Computed values

chlorinated α-Al₂O₃(0001) (terminal Cl: 5.1 nm⁻², bridging OH: 5.1 nm⁻²), etch step *AlCl + *O + HF(g) + H2O(g) → *AlCl-F + *O-H + H2O(g) (HF splitting its H-F bond over AlCl and O, with H2O as the proton's relay), 1.37 nm² slab model; r2SCAN+rVV10 (remark: the saddle covers only a later part of the step; charges from the smooth valence density); AIM atomic charge of the reacting Al at the TS geometry 2.49 e; AIM atomic charge of the reacting F at the TS geometry -0.84 e